At the r²SCAN+rVV10 level, a top Zr atom (originally bonded to 6 F; already out on the surface, 6.4 Å from its lattice site) carrying 1 NH3 on fluorinated monoclinic ZrO2(-111) surface at a F coverage of 18.0 nm⁻² (1.33 nm² cell of a rebuilt version of the surface) (remark: includes a rearrangement of the surface; the surface has many rebuilt forms, and lower ones may exist; the surface is metastable, as it has a lower form) shows a QTAIM charge of the Zr atom of 2.79 e, a Σq_Bader over the ligands of 0.15 e, an outward shift of the Zr atom of -1.43 Å, a minimum Zr-surface bond length of 2.06 Å and a number of unbroken bonds between the Zr atom and the surface of 5.